First-principles data

DFT-PBEsol predicts that zircon (ZrSiO$_4$) has an a-axis lattice constant of 6.618 angstrom, a c lattice constant of 5.986 angstrom, a density of 4.644 g/cm^3, an average nearest-neighbor distance ⟨d$_{NN}$⟩ of 1.715 angstrom, a min. Zr–1NN distance of 2.128 angstrom and a maximum first-shell Zr–neighbour separation r$_{max}$ of 2.266 angstrom. In experiments on ZrSiO4 (I41/amd), a = 6.604, c = 5.979 Å (zircon, 298 K, X-ray diffraction) and the density is 4.6 g/cm³ (zircon, 298 K).
DFT-PBEsol predicts that Ag3Zn3InSn (space group Pm) has an a-axis lattice constant of 3.184 angstrom, a b of 8.327 angstrom, a c lattice constant of 5.512 angstrom, a density of 8.558 g/cm^3, an average nearest-neighbor distance ⟨d$_{NN}$⟩ of 2.746 angstrom and an angle β between the conventional lattice vectors a and c of 90.02 degrees.
PET-OMat-S+D3(BJ) (machine-learned potential) gives Na3LiGe4 (space group Pnma) a G$_{VRH}$ of 10.54 GPa, a VRH-averaged elastic modulus E of 27.67 GPa, a Poisson's ratio (Voigt–Reuss–Hill average) of 0.313, a polycrystalline P-wave velocity of 3.378 km/s, a shear sound speed (polycrystalline) of 1.763 km/s and a Debye temperature Θ$_D$ from the average sound velocity of 208.2 K.
CHGNet 0.3.0 (machine-learned potential) predicts that CuAlCr$_4$S$_8$ (space group F-43m, No. 216) (+1.5% biaxial strain in the (001) plane) (remark: without LO-TO splitting) has a highest Γ-point phonon frequency of 319 cm⁻¹.